Simulation summary

At the DFT (PBEsol) level, La2InTe (space group Cmcm, #63) shows a ΔHf of -1.0 eV/atom. At the HSE06+D3(BJ) level, Sc2B (space group P-3m1) shows a ΔHf of 0.0 eV/atom. According to WC, Hg4Te3S (space group P-43m) has a formation energy referenced to the F-43m phases of HgTe and HgS of 25.60 meV per atom. According to SevenNet-l3i5+D3(BJ) (machine-learned potential), Cs2LiAlCl6 (space group Fm-3m, #225) (pressure: 0.5 GPa) has a volume per atom of 25 Å^3/atom.